DFT results

crystal & symmetry & case & method & remark & result \\
\hline
Ta2O5 & Pmmn & (010) surface, 19.5 Å film & GGA-PBEsol & - & average nearest-neighbour interatomic distance 1.930 Å; geometric slab thickness excluding atomic radii 17.52 Å; shortest interatomic distance 1.880 Å \\
HfTi2VO8 & #65 & neutral titanium vacancy defect, 24-atom cell & r²SCAN & doubtful: the average over energy may be far from the value at the Fermi level itself, and can even change the other way & DOS near EF (about ±0.4 eV) 0.297 states/eV per atom \\
ordered Mg0.5Zn0.5O & #123 & (1 1 0)-oriented surface, 8.5 Å film & LDA & - & E_vac − E_VBM 4.9 eV \\
Ti2ZrVGe2Si6 & C222 & - & r²SCAN & - & volume 15 Å³/atom \\